Computed values

Sc₂SnO₅ (space group #36) was studied in hybrid DFT (HSE06), where its maximum directional lattice thermal conductivity κ_lat at T = 300 K (BTE with HSE06 force constants) equals 15.59 W/mK and its increase in lattice thermal conductivity on isotopic purification at 300 K (HSE06) equals 0.83 %.